Calculated properties

r2SCAN-D4//ωB97X-D3(BJ) predicts that the RuI2⁺ + I + 2e⁻ channel in electron ionization of gaseous RuI3 (remark: not checked against measurements; includes a large, rough spin-orbit shift; a ground state's spin is unsure) has a thermochemical threshold at 0 K of 10.46 eV.
PBE0-D3(BJ)//ωB97X-D3(BJ) gives the gas-phase dissociative electron attachment e⁻ + tBuNH2 → tBu + NH2⁻ (parent molecule: tert-butylamine) (remark: not checked against measurements) a thermochemical threshold at 0 K of 2.86 eV.
CCSD(T)//ωB97X-D3(BJ) gives the gas-phase ion-pair formation e⁻ + CoF2(NH2) → CoF2⁻ + NH2⁺ + e⁻ (remark: not checked against measurements; spin-contaminated) a thermochemical threshold at 0 K of 10.95 eV.
ωB97M-V//ωB97X-D3(BJ) gives the electron-induced heterolytic cleavage SiOBr2 → SiBr2⁺ + O⁻ in the gas phase (remark: not checked against measurements) a thermochemical threshold at 0 K of 13.16 eV.
PBE0-D3(BJ)//ωB97X-D3(BJ) gives H atom elimination from RuH(PF3)4 upon gas-phase electron capture to leave the Ru(PF3)4⁻ anion (remark: not checked against measurements) a thermochemical threshold at 0 K of -0.19 eV.
B2GP-PLYP-D3(BJ)//ωB97X-D3(BJ) gives the gas-phase DEA channel RhH(PF3)4 + e⁻ → RhH(PF3)3⁻ + PF3 (remark: not checked against measurements) a thermochemical threshold at 0 K of -0.53 eV.
r2SCAN-D4//ωB97X-D3(BJ) predicts that the gas-phase dissociative electron attachment e⁻ + Si(O)HMe → Si(O)H⁻ + CH3 (remark: not checked against measurements) has a thermochemical threshold at 0 K of 1.50 eV.
ωB97M-V//ωB97X-D3(BJ) gives the SbO2⁺ + Br + 2e⁻ channel in electron ionization of gaseous SbO2Br (remark: not checked against measurements; unsure, as CCSD(T) disagrees; a ground state's spin is unsure) a thermochemical threshold at 0 K of 11.87 eV.
PBE0-D3(BJ)//ωB97X-D3(BJ) predicts that the gas-phase dissociative electron attachment e⁻ + GaFI2 → GaFI + I⁻ (remark: not checked against measurements) has a thermochemical threshold at 0 K of -0.15 eV.
ωB97M-V//ωB97X-D3(BJ) predicts that the gas-phase dissociative electron attachment e⁻ + GaCl2(NEtMe) → GaCl2⁻ + NEtMe (remark: not checked against measurements) has a thermochemical threshold at 0 K of -0.01 eV.
PBE0-D3(BJ)//ωB97X-D3(BJ) gives Cl atom elimination from ZrHCl upon gas-phase electron capture to leave the ZrH⁻ anion (remark: not checked against measurements) a thermochemical threshold at 0 K of 4.53 eV.
PBE0-D3(BJ)//ωB97X-D3(BJ) gives the gas-phase dissociative electron attachment e⁻ + WPhCl5 → WCl5 + Ph⁻ (remark: not checked against measurements) a thermochemical threshold at 0 K of 0.54 eV.
ωB97M-V//ωB97X-D3(BJ) predicts that the gas-phase ion-pair formation e⁻ + BMe2(CH2tBu) → BMe(CH2tBu)⁺ + CH3⁻ + e⁻ (remark: not checked against measurements) has a thermochemical threshold at 0 K of 9.94 eV.
ωB97M-V//ωB97X-D3(BJ) gives F atom elimination from SiF2(OH) upon gas-phase electron capture to leave the SiF(OH)⁻ anion (remark: not checked against measurements) a thermochemical threshold at 0 K of 4.46 eV.
B2GP-PLYP-D3(BJ)//ωB97X-D3(BJ) gives the gas-phase DEA reaction SiHFClBr + e⁻ → SiFClBr + H⁻ (remark: not checked against measurements) a thermochemical threshold at 0 K of 3.35 eV.
PBE0-D3(BJ)//ωB97X-D3(BJ) gives the gas-phase dissociative electron attachment e⁻ + SnH2Me → SnH2 + CH3⁻ (remark: not checked against measurements) a thermochemical threshold at 0 K of 1.83 eV.